Simulation summary

When the decomposition of surface-bound BH2F to surface-bound BHF and hydrogen adatom on Mo(110) is calculated with optB88-vdW//rev-vdW-DF2 (remark: not checked against measurements), the energy of reaction with all species adsorbed separately is -0.27 eV. We ran RPBE//rev-vdW-DF2 on the dissociation of Ru(TMM)(CO)2* into Ru(CO)2* and TMM* on Ru(10-15) (tmm: trimethylenemethane) (remark: this method puts whole depositions too far uphill) and found that its energy of reaction with all species adsorbed separately is -0.44 eV. We ran r2SCAN+rVV10//rev-vdW-DF2 on the reaction CO* → C* + O* on Ni-terminated δ-Ni2Si(100) (axes b < a < c) (remark: not checked against measurements) and found that its energy of reaction with all species adsorbed separately is 1.13 eV. We ran optB88-vdW//rev-vdW-DF2 on *Ta(CH3O)5 → *Ta(CH3O)4 + *CH3O on the Si-terminated (10-12) facet of TaSi2 (remark: this method puts whole depositions too far uphill) and found that its energy of reaction with all species adsorbed separately is -0.80 eV. When the reaction H* + H* → H2(g) (recombinative desorption) with one atom from each of two neighbouring top atoms that aren't dimerised (GeH-H and GeH-H) on H-covered Si(001)-2×1, with its top layer of Ge (2.36 nm² cell) is calculated with HSE06-D3(BJ)//r2SCAN+rVV10 with a CCSD(T) cluster correction (remark: not checked against measurements), the net reaction energy to the desorbed, separated products is -0.04 eV, the E_rxn, adsorbed final state, no desorption is -0.09 eV and the desorption energy of the gaseous product is 0.05 eV. We ran r2SCAN+rVV10//rev-vdW-DF2 on CH2CNHCH2* → CH2CNHCH* + H* on Co/Si-terminated CoSi(100) (remark: not checked against measurements; the slab's lower magnetic state isn't used) and found that its energy of reaction with all species adsorbed separately is 0.02 eV. When the etch step HF(g) → F (on 1 Al) + H (on 1 O) (HF splitting its H-F bond, starting over Al and O) on clean (1-102) face of α-phase Al2O3 (lateral cell size: 1.22 nm²) is calculated with HSE06-D3(BJ)//r2SCAN+rVV10 (remark: not checked against measurements), the E(product) − E(separated reactants) is -2.11 eV. We ran rev-vdW-DF2 on surface decomposition of CH3CH2CH2CH* to CH3CH2CH2C* + H* on the Si termination of TiSi2(111) in the C54 phase (remark: not checked against measurements) and found that its energy of reaction with all species adsorbed separately is 0.08 eV. We ran rev-vdW-DF2 on the surface reaction cyclo[CCCH2CH2CH(O)CHCH2CH2](ads) → cyclo[CCCH2CH2CCH(O)CH2CH2](ads) + H(ads) on Ir(211) (remark: not checked against measurements) and found that its energy of reaction with all species adsorbed separately is -0.05 eV. We ran rev-vdW-DF2 on *CH3NH → *CH3 + *NH on the Si-terminated (111) facet of NiSi2 (remark: not checked against measurements) and found that its energy of reaction with all species adsorbed separately is 0.09 eV. When the reaction Si-C + H2 → Si-H + H-C of one molecule with one Si-C bond in CH2-bridged OSG (SiCOH) with CH2 at 25% of the bridging sites (modeled as Si32C16O48H32) (one bond selected for low E_product, r = 1.87 Å, θ(Si–C–X) = 107°/111°/116°, nearest neighbors of attacked Si: 2 O and 2 C, of leaving C: 2 H and 2 Si) is calculated with PBE0-D3(BJ) on r2SCAN+rVV10 geometries (remark: the same calculation in r2SCAN+rVV10 missed its lab check on reaction energies; the glass is a bond-switching model), the ΔrE relative to the infinitely separated molecule and glass, negative if exoergic is -0.25 eV. We ran optB88-vdW//rev-vdW-DF2 on the decomposition of surface-bound HN(CH3)2 to surface-bound CH3NHCH2 and hydrogen adatom on Co(0001) (remark: not checked against measurements) and found that its energy of reaction with all species adsorbed separately is 0.10 eV. When the reaction O-H* + BCl3 → O-BCl2* + HCl on amorphous Si2N2O surface terminated with 1.7 NH2, 3.4 OH and 3.4 NH groups per nm² (1.18 nm² periodic slab model) is calculated with rev-vdW-DF2//r2SCAN+rVV10 (remark: not checked against measurements; its edge-sharing tetrahedra may be unusually reactive; one patch of a glass that a learned potential made; the adsorbed by-product has given its proton to another atom; the slab has a lower form), the adsorbed-product state energy with respect to the isolated reactants is -1.42 eV and the desorption energy of the gaseous by-product is 0.67 eV. We ran r2SCAN+rVV10//rev-vdW-DF2 on the reaction SiCl2F* → SiCl2* + F* on Ni/Si-terminated NiSi(111) (remark: not checked against measurements) and found that its energy of reaction with all species adsorbed separately is -0.53 eV. When the reaction Cl* + H* → HCl(g) (recombinative desorption) at the two atoms of one dimer (Si-Cl and Si-H) on otherwise H-covered Si(001)-2×1, with one Ga atom just under the site (2.36 nm² cell) is calculated with r2SCAN+rVV10 (remark: not checked against measurements), the net reaction energy to the desorbed, separated products is 2.33 eV, the E_rxn, adsorbed final state, no desorption is 2.14 eV and the desorption energy of the gaseous product is 0.19 eV. When the reaction cyclo[CCHCHCHCH]* → CHCHCHCHC* on W(110) is calculated with rev-vdW-DF2 (remark: not checked against measurements), the energy of reaction with all species adsorbed separately is -1.03 eV.